Calculated properties

With DFT-r2SCAN, we obtain for Sb-121 Mossbauer data on SrPdCuSb₂ (strontium palladium copper antimonide) (space group P4/nmm) a mean isomer shift against InSb of 0.09 mm/s.

With r2SCAN+rVV10, we obtain for Sb-121 Mossbauer data on CsNaMg₂Sb₂ (cesium sodium magnesium antimonide) (space group P4mm) a mean isomer shift against InSb of 0.99 mm/s.

With r2SCAN+rVV10, we obtain for the 121Sb Mössbauer spectrum of La6Sb3P2Te (space group C2/m) a mean isomer shift against InSb of 1.06 mm/s.

With DFT-r2SCAN, we obtain for Sb-121 Mossbauer data on CuSbOSe (space group Pmc2₁) a mean isomer shift against InSb of -5.91 mm/s.

Calculations on the 121Sb Mössbauer spectrum of KBa4Sb3O (space group I4/mcm) with r2SCAN+rVV10 yield a mean isomer shift against InSb of 0.82 mm/s.

With r2SCAN+rVV10, we obtain for Sb-121 Mossbauer data on CrSbF₁₀ (space group P2₁/c) a mean isomer shift against InSb of 9.58 mm/s.

Calculations on Sb-121 Mossbauer data on InSb₄Te₇ (space group P-3m1) with r2SCAN+rVV10 yield a mean isomer shift against InSb of -6.01 mm/s.

With DFT-r2SCAN, we obtain for the 121Sb Mössbauer spectrum of SnSbO4 (space group Cmmm) a mean isomer shift against InSb of -1.73 mm/s.

With r2SCAN+rVV10, we obtain for Sb-121 Mossbauer data on NdAuSb₂ (neodymium gold antimonide) (space group P4/nmm) a mean isomer shift against InSb of -0.39 mm/s.

With r2SCAN+rVV10, we obtain for Sb-121 Mossbauer data on GaAl₄Sb₅ (gallium aluminum antimonide) (space group Imm2) a mean isomer shift against InSb of 1.32 mm/s.

With r2SCAN+rVV10, we obtain for Sb-121 Mossbauer data on Ba₂PaSb₃ (barium protactinium antimonide) (space group C2/m) a mean isomer shift against InSb of 0.79 mm/s.

Calculations on the 121Sb Mössbauer spectrum of Ba2PdPt3Sb4 (space group P-4m2) with DFT-r2SCAN yield a mean isomer shift against InSb of 0.33 mm/s.

Calculations on Sb-121 Mossbauer data on V₂FeRuSb₂ (vanadium iron ruthenium antimonide) (space group Pm) with DFT-r2SCAN yield a mean isomer shift against InSb of 2.90 mm/s.

With DFT-r2SCAN, we obtain for Sb-121 Mossbauer data on Sr₂Rh₄Sb₃As (space group P-4m2) a mean isomer shift against InSb of 1.58 mm/s.

Calculations on the 121Sb Mössbauer spectrum of Y6Sb3As2Te (space group C2/m) with r2SCAN+rVV10 yield a mean isomer shift against InSb of 1.55 mm/s.

Calculations on the 121Sb Mössbauer spectrum of Tl5SbO5 (space group Cmc21) with DFT-r2SCAN yield a mean isomer shift against InSb of 7.25 mm/s.